{"formula": "monoclinic Na2Cr6O13", "sg": "C2/m, monoclinic", "xc": "PBE+U", "formation energy [eV per atom]": -1.97}
{"formula": "Lu3ScS4", "sg": "Pm-3m", "xc": "DFT-r2SCAN", "formation energy [eV per atom]": -2.11}
{"formula": "hexagonal CsK2", "sg": "P63/mmc, hexagonal", "xc": "DFT (LDA)", "formation energy [eV per atom]": -0.01}
{"formula": "orthorhombic SiSSe", "sg": "I212121, orthorhombic", "xc": "DFT (LDA)", "formation energy [eV per atom]": -0.57}
{"formula": "hexagonal MoSeTe", "sg": "P-6m2, hexagonal", "xc": "PBE+D3(BJ)", "formation energy [eV per atom]": -0.45}
{"formula": "tetragonal PtFeCo3Ni3", "sg": "P4mm, tetragonal", "xc": "DFT-PBEsol", "remark": "doubtful: it includes the strain energy of another functional's geometry", "formation energy [eV per atom]": -0.02}
{"formula": "tetragonal Pb3Zr2S7", "sg": "I4/mmm, tetragonal", "xc": "DFT-PBEsol", "formation energy [eV per atom]": -0.88}
{"formula": "cubic CdSnGa4O8", "sg": "F-43m, cubic", "xc": "DFT-PBEsol", "formation energy [eV per atom]": -1.67}